DFT results

compound & symmetry & case & method & remark & result \\
\hline
4H-silicon carbide & P6_3mc & silicon–carbon divacancy, 4H polytype, charge -3, spin 1/2, on the hexagonal site of C and the quasi-cubic site of Si, about Cs symmetry & PBEsol on HSE06 geometries & - & net spin on all the C atoms 0.30 electrons; net spin on all the Si atoms 0.70 electrons \\
cubic diamond (carbon) & - & nitrogen-vacancy (NV) center, charge -2, spin 1/2, about Cs symmetry & r2SCAN on HSE06 geometries & - & net spin on all the C atoms 0.99 electrons; net spin on all the N atoms 0.01 electrons \\
ordered Hf0.5Zr0.5O2 & Pc & pair made of the oxygen vacancy and carbon at the oxygen position, polar orthorhombic phase, Hf and Zr in alternate (001) planes, charge -1, spin 1/2, on the O site with 1 Hf and 2 Zr at a mean 2.11 Å and the O site with 2 Hf and 2 Zr at a mean 2.19 Å, about C1 symmetry & DFT-HSE06 & this charge is never the stable one & net spin on all the C atoms 0.06 electrons; net spin on all the Hf atoms 0.17 electrons; net spin on all the O atoms 0.28 electrons; net spin on all the Zr atoms 0.48 electrons \\
alpha-quartz SiO2 & P3221 & C on O's site next to interstitial F, charge 0, spin 1/2, about C1 symmetry & DD-PBE0 on HSE06 geometries & - & net spin on all the C atoms 0.79 electrons; net spin on all the F atoms 0.09 electrons; net spin on all the O atoms 0.08 electrons; net spin on all the Si atoms 0.04 electrons \\